the reaction Zn(N(CH3)2)(C2H5)* → Zn(N(CH3)2)* + C2H5* on Mo(110) by RPBE//rev-vdW-DF2 => activation energy from the adsorbed reactant 0.67 eV, saddle-point energy with respect to the gaseous reactant -0.70 eV